First-principles data

Sr2TeSe (space group P4/mmm)
functional: GGA-PBEsol
theoretical energy gap: 1.71 eV